Simulation summary

Cu₂SnV₃(PO₄)₆ [P1, No. 1] by r²SCAN+U => E_form -2.3 eV atom⁻¹
BiPt₄Te₈ [R3̄m, No. 166] by r²SCAN+rVV10 => E_form -0.3 eV atom⁻¹
LiAgIn₂Te₄ [I4̄2m, No. 121] by r²SCAN+rVV10 => E_form -0.5 eV atom⁻¹
Mg₂PSe [R3m, No. 160] by r2SCAN meta-GGA => E_form -1.0 eV atom⁻¹
Hf4Mn3Ru [P4/mmm] by r2SCAN meta-GGA => E_form -0.2 eV atom⁻¹
BaSnS2 [Pmc21] by r²SCAN+rVV10 => E_form -1.5 eV atom⁻¹
CrThN₂ [P4/mmm, No. 123] by r2SCAN meta-GGA => E_form -1.4 eV atom⁻¹
CsRuH₂Cl₈ [C2/m, No. 12] by r²SCAN+rVV10 => E_form -1.0 eV atom⁻¹
TiTa₅Mn₄ [P4/mmm, No. 123] by r2SCAN meta-GGA => E_form -0.1 eV atom⁻¹
VWCr₃ [Cmcm, No. 63] by r2SCAN meta-GGA => E_form 0.1 eV atom⁻¹
Cs₂TlAlH₆ [Fm3̄m, No. 225] by r2SCAN meta-GGA => E_form -0.2 eV atom⁻¹
Na3CeBr6 [R3] by r²SCAN+U => E_form -2.0 eV atom⁻¹
TiC2N6H12F6 [C2/m] by r²SCAN+rVV10 => E_form -1.2 eV atom⁻¹
Rh2MnSb [I4/mmm] by r2SCAN meta-GGA => E_form -0.5 eV atom⁻¹
FeCu₂ [I4/mmm, No. 139] by r2SCAN meta-GGA => E_form 0.1 eV atom⁻¹
YMg₄Pt₂ [P4₂/mnm, No. 136] by r2SCAN meta-GGA => E_form -0.7 eV atom⁻¹
Pd₇Pt₅ [C2/m, No. 12] by r2SCAN meta-GGA => E_form 0.0 eV atom⁻¹
Zr₂NiRuBi₂ [I4̄2d, No. 122] by r2SCAN meta-GGA => E_form -0.5 eV atom⁻¹
KTcF₈ [P4/nmm, No. 129] by r2SCAN meta-GGA => E_form -2.2 eV atom⁻¹
C₁₀H₆Br₂Cl₂CuI₂N₂ [C2/c, No. 15] by r²SCAN+rVV10 => E_form 0.0 eV atom⁻¹
TiPdCu₂Zn [P2₁/m, No. 11] by r2SCAN meta-GGA => E_form -0.3 eV atom⁻¹
GeV4Se4S4 [F-43m] by r2SCAN meta-GGA => E_form -1.0 eV atom⁻¹
YZrAu₂ [Amm2, No. 38] by r2SCAN meta-GGA => E_form -0.7 eV atom⁻¹
Y₂PtSi [Amm2, No. 38] by r2SCAN meta-GGA => E_form -1.1 eV atom⁻¹
Ti₃Zn₂Ga [Cmmm, No. 65] by r2SCAN meta-GGA => E_form -0.4 eV atom⁻¹
Nb₄ZnGa [P4/mcc, No. 124] by r2SCAN meta-GGA => E_form -0.2 eV atom⁻¹
CsNaMoS4 [P21/m] by r²SCAN+rVV10 => E_form -1.1 eV atom⁻¹
Li₂MnCrO₄ [C2/c, No. 15] by r²SCAN+U => E_form -2.3 eV atom⁻¹
Ca₈AgGa₂ [C2/m, No. 12] by r2SCAN meta-GGA => E_form -0.3 eV atom⁻¹
LaAuZn₂Si [Imm2, No. 44] by r2SCAN meta-GGA => E_form -0.6 eV atom⁻¹
Zr₆ZnSb₂ [P6̄2m, No. 189] by r2SCAN meta-GGA => E_form -0.6 eV atom⁻¹
RhAg2Zn5 [I4/mmm] by r2SCAN meta-GGA => E_form -0.2 eV atom⁻¹